First-principles data

Compound; Symmetry; Method; Result
Cd3(SeO3)2(SeO4); P21; r²SCAN shifted to the HSE06 gap; "refractive index along a* (λ = 589 nm) 1.84; refractive index nc at 589 nm 1.92; real part of the refractive index for E ∥ b at 589 nm 1.93"
monoclinic Sr2Ir3Zn2; C2/m, #12; r2SCAN; "free-carrier plasma frequency 2.54 eV; rms Fermi velocity ⟨v_F²⟩^(1/2) 4.15 ×10⁵ m/s; ρ0λ product 32.7 ×10⁻¹⁶ Ω m²; minimum plasma energy ħω_p 1.76 eV; maximum plasma frequency 3.29 eV; resistivity–mean free path product along the best axis 20.5 ×10⁻¹⁶ Ω m²"